{"formula": "Ga3P2As", "sg": "Cc, #9", "xc": "PBEsol", "V/N [Å^3/atom]": 21}
{"formula": "HfTi2", "sg": "C2/m, #12", "case": "-1.2% uniaxial strain along [001]", "xc": "r²SCAN", "near-Fermi-level density of states (DOS, window half-width ≈ 0.2 eV) [states/eV per atom]": 0.940, "strain energy per atom [meV atom⁻¹]": 1.240, "tension-positive uniaxial stress [GPa]": -1.603}